{"compound": "Mn-Fe-Ir-Ga compound MnFeIr4Ga8", "space_group": "C2/m", "method": "HISS", "remark": "doubtful: it includes the strain energy of another functional's geometry", "energy of mixing ΔE_mix (reference states: MnIr2Ga4 and FeIr2Ga4, both in space group R-3m) [meV per atom]": -1.641}